Calculated properties

compound & space group & system & method & result \\
\hline
HfSnS2Se2 & P3m1, No. 156 & biaxial ε∥ = +1.5%, (0001) plane & r²SCAN+rVV10 & energy relative to the unstrained cell 5.040 meV/atom; mean in-plane stress, positive in tension 2.236 GPa \\
CdZnO2 & P3m1, No. 156 & +1% axial strain in the [0001] direction & PET-OMat-S+D3(BJ) (machine-learned potential) & energy relative to the unstrained cell 0.584 meV/atom; uniaxial stress, positive in tension 1.303 GPa \\
tungsten disulphide (WS2) & - & two-dimensional structure, uniaxial strain εyy = +1.5%, y in-plane and ⊥ shortest lattice vector & DFT-r2SCAN & energy relative to the unstrained cell 3.124 meV/atom; uniaxial stress, positive in tension 2.209 N/m \\
Mg2Zn3O5 & Cm & +1.2% biaxial strain in the (001) plane & MACE-MPA-0 (machine-learned potential) & energy relative to the unstrained cell 1.573 meV/atom; mean in-plane stress, positive in tension 1.673 GPa \\
W2MoS3Se3 & Cm, No. 8 & biaxial ε∥ = -0.75%, (001) plane & optB88-vdW & energy relative to the unstrained cell 1.718 meV/atom; mean in-plane stress, positive in tension -1.856 GPa \\
4H-Ge & P63/mmc & +1% biaxial strain in the (0001) plane & DFT-PBEsol & energy relative to the unstrained cell 2.244 meV/atom; mean in-plane stress, positive in tension 1.470 GPa \\
Na2LiSbO4 & P-6m2, No. 187 & biaxial ε∥ = -1%, (0001) plane & DFT-PBEsol & energy relative to the unstrained cell 1.746 meV/atom; mean in-plane stress, positive in tension -1.975 GPa \\
InSc2BN4 & Cm, No. 8 & biaxial ε∥ = +0.75%, (010) plane & DFT-PBEsol & energy relative to the unstrained cell 0.968 meV/atom; mean in-plane stress, positive in tension 1.722 GPa \\